antipolar Pbca ZrO2 (210) slab in vacuum (3 cation layers), Miller indices referred to a 10.1 × 5.3 × 5.1 Å cell, clean surface | HSE06 on r2SCAN+rVV10 geometries (remark: not checked against measurements; it may have no barrier to the lower form; only metastable; the k-mesh can miss a band edge) | bulk-based electron affinity of the surface with the higher vacuum level: 1.48 eV | electron affinity from the bulk CBM at the surface with the lower vacuum level: 1.22 eV
t-HfO2 (110) slab in vacuum (P42/nmc, 6 cation layers), indices for (a, b, c) = (3.6, 3.6, 5.2) Å, 1 HF(ads) per 26 Å² on each side | HSE06 on r2SCAN+rVV10 geometries (remark: not checked against measurements; it may have no barrier to the lower form; sensitive to the arrangement of H; only metastable; the k-mesh can miss a band edge) | electron affinity (EA) based on the bulk conduction band edge, averaged over the top and bottom surfaces: 2.71 eV